Ba4Nb12O19 [#65] by r2SCAN => magnetic moment 0.0 μB/atom
V5S8 [#10] by r2SCAN => magnetic moment 0.7 μB/atom
ScSBr [#160] by HSE06+D3 => magnetic moment 0.0 μB/atom
Hf8HgGa2C4Bi4 [Pmm2] by r²SCAN+rVV10 => magnetic moment 0.0 μB/atom
MgGe2Te2 [P-3m1] by r²SCAN+rVV10 => magnetic moment 0.0 μB/atom
Ca4Ag4Bi4Ge4(OH)3Se14Cl [#2] by r²SCAN+rVV10 => magnetic moment 0.0 μB/atom
rhombohedral NdAlO3 by HSE06 (remark: 4f moments left out) => magnetic moment 0.0 μB/atom
La6Hf10SnSe6S20 [#12] by r2SCAN => magnetic moment 0.0 μB/atom
KSb [#154] by HSE06+D3 => magnetic moment 0.0 μB/atom
HfW7N12 [#162] by r2SCAN => magnetic moment 0.0 μB/atom
CoGaSn [R-3m] by r2SCAN => magnetic moment 0.0 μB/atom
Zr3TaN4 [R-3m] by r2SCAN => magnetic moment 0.0 μB/atom
LiHf3N4 [#166] by r2SCAN => magnetic moment 0.0 μB/atom
Re2Fe [#139] by r2SCAN => magnetic moment 1.1 μB/atom
FeB-type LaSi [#62] by r2SCAN => magnetic moment 0.0 μB/atom
Pd3B [#167] by r2SCAN => magnetic moment 0.0 μB/atom
Pt2ZrAl [#194] by r2SCAN => magnetic moment 0.0 μB/atom
MgCdAs4 [#22] by r2SCAN => magnetic moment 0.0 μB/atom
Sc5Ir3 [#193] by PBEsol => magnetic moment 0.0 μB/atom
MgCd7Zn24Te31S [#160] by HSEsol => magnetic moment 0.0 μB/atom
Zr3CoSi3 [#12] by r2SCAN => magnetic moment 0.0 μB/atom
TiNiRh2 [#123] by r2SCAN (remark: the magnetic order is undecided) => magnetic moment 0.0 μB/atom
ThRu2Si2 [#139] by r2SCAN => magnetic moment 0.0 μB/atom
ZnGeS2 [#164] by r²SCAN+rVV10 => magnetic moment 0.0 μB/atom
LaPd4AuSi [#123] by r2SCAN => magnetic moment 0.0 μB/atom
Ba3Ru4O16 [#81] by r2SCAN (remark: the magnetic order is undecided) => magnetic moment 0.3 μB/atom
Zr6In2C3Bi4 [#12] by r2SCAN => magnetic moment 0.0 μB/atom
K2La2AlNb2O10 [#139] by r2SCAN => magnetic moment 0.0 μB/atom
CoNi3 [#65] by r2SCAN => magnetic moment 1.0 μB/atom [observed: Co0.25Ni0.75 (alloy, fcc, Fm-3m): saturation moment per atom 0.876 μB (298 K)]
Fe2Cr3O12 [#60] by r²SCAN+U+rVV10 => magnetic moment 0.0 μB/atom
LaY35UMo5O72 [#1] by r2SCAN => magnetic moment 0.0 μB/atom
ScTiN2 [#227] by r2SCAN => magnetic moment 0.0 μB/atom